Computed values

KAmO4 (C2/c)
functional: DFT-r2SCAN
field gradient Vzz (K): -1.55 ×10²¹ V/m²
field gradient's asymmetry (K): 0.53
quadrupole coupling size (K): 2.25 MHz
highest NQR line (K): 1.18 MHz

trigonal YGdO2S (P3m1, no. 156)
functional: DFT-r2SCAN
field gradient Vzz (S): 1.58 ×10²¹ V/m²
field gradient's asymmetry (S): 0.00
quadrupole coupling size (S): 2.66 MHz
highest NQR line (S): 1.33 MHz